Simulation summary

| crystal | space group | case | theory | remark | result |
|---|---|---|---|---|---|
| amorphous In-Ga-Zn oxide (In:Ga:Zn = 3:1:2) | - | O atom (bonded to 1 In, 1 Ga and 1 Zn; to 2 In, 1 Ga and 1 Zn without the defect; 3.61 Å from the defect) at an O vacancy (charge +2; the missing O was bonded to 2 In and 1 Zn; nearest metals Zn at 2.2 Å, In at 2.3 Å, In at 2.4 Å, Zn at 2.7 Å and In at 3.0 Å) | DFT-r2SCAN | such values missed their lab check; a learned potential made the glass; includes a lasting rearrangement of the glass | quadrupole coupling C_Q of ¹⁷O 5.58 MHz; field-gradient asymmetry η 0.39 |
| the gas-phase protolysis Al(CH3)ClF + HF → AlClF2 + CH4 | - | - | CCSD(T)//ωB97X-D3(BJ) | - | reaction enthalpy at 298 K -166.7 kJ/mol |
| alpha-aluminium oxide | R-3c | Si_{Al}–Mg_{Al} center, charge -1, spin 1/2, about C1 symmetry, nucleus: O with 1 Si at 1.73 Å and 3 Al at 1.89 to 2.09 Å, 1.73 Å from the atom with the most spin | DFT-HSE06 | this charge is never the stable one | isotropic ¹⁷O hyperfine coupling a -88.0 MHz; axial ¹⁷O hyperfine coupling b (A∥ = a + 2b) -7.14 MHz; net spin on the atom (in its Voronoi cell) 0.048 electrons; net s spin on the atom (in its PAW sphere) 0.009 electrons; net p spin on the atom (in its PAW sphere) 0.029 electrons |
| amorphous Ga-Zn oxide (Ga:Zn = 1:2) | - | Ga atom (bonded to 4 O; 3.58 Å from the defect) at interstitial H (charge -1; as a hydroxyl; nearest metals Ga at 2.5 Å, Zn at 2.6 Å, Zn at 2.7 Å, Zn at 2.8 Å and Ga at 2.8 Å) | DFT-r2SCAN | not checked against measurements; a learned potential made the glass; metals trap two of the electrons, and in HSE06 such forms are almost never as stable as charge +1; without the cell's charged background, about 0.2 eV higher per unit of positive charge; with the core hole its sign may differ | initial-state Ga 1s binding-energy shift (relative to its element's mean in the defect-free film) 0.46 eV; initial-state Ga 1s binding-energy shift (relative to the same atom without the defect) 0.01 eV |
| wurtzite AlN | P63mc | Ir on Al's site, net spin 1 μB at charge -3 and 0 μB at charge -4 | DFT-HSE06 | an unsure charge correction; such values missed their lab check | relaxation energy (charge -3, from the geometry of charge -4) 0.81 eV; Huang Rhys factor (charge -3, from the geometry of charge -4) 42; effective phonon energy (charge -3, along the -3/-4 configuration coordinate) 15 meV; relaxation energy (charge -4, from the geometry of charge -3) 0.91 eV; Huang Rhys factor (charge -4, from the geometry of charge -3) 37; effective phonon energy (charge -4, along the -3/-4 configuration coordinate) 20 meV |
| a-Ga-Zn-O (cation ratio Ga:Zn = 5:1) | - | Ga atom (neighbours O at 1.87, 1.95, 2.00 and 2.02 Å; H at 1.69 Å; nearest metal Ga at 2.99 Å; 1.69 Å from the defect) at an O vacancy holding two H (charge 0; as two H on metals; the missing O was bonded to 2 Ga and 1 Zn; nearest metals Ga at 1.7 Å, Ga at 1.9 Å, Zn at 2.0 Å, Ga at 3.0 Å and Ga at 3.2 Å) | DFT-r2SCAN | such values missed their lab check; a learned potential made the glass | quadrupole coupling C_Q of ⁷¹Ga 17.7 MHz; field-gradient asymmetry η 0.71 |
| saddle point for F diffusing into the Si-terminated tetragonal MoSi2(112) surface | - | 9.7 fluorine atoms per square nanometre adsorbed (8 per cell), the most weakly bound one between its most stable site up to 2.15 Å deep and its most stable site 2.15 to 4.3 Å deep, the others staying on the surface | rev-vdW-DF2 | a whole plane shifted sideways, so it may depend on the slab's size | vibrational frequency of F in the fixed host (lower of two modes across the path) 355 cm⁻¹; vibrational frequency of F in the fixed host (higher of two modes across the path) 505 cm⁻¹ |
| gaseous ZnH(OiPr) | - | name: hydrido(isopropoxo)zinc | G0W0@ωB97X-D3(BJ)//ωB97X-D3(BJ) | - | binding energy of occupied level 1 (counted from the highest, with levels of like energy grouped) 9.7 eV |